First-principles data

oxygen vacancy with incorporated sulfur near the interface between amorphous HfO2 and the amorphous SiO2 beneath it, distance from interface 1 into the amorphous HfO2: 0.3 Å | DFT-HSE06 (remark: one site in one model; a lower structure may be missing; includes a wider rearrangement of the stack; not checked against measurements) | binding energy (positive if bound) relative to a free S atom (charge +2 before and after): 1.65 eV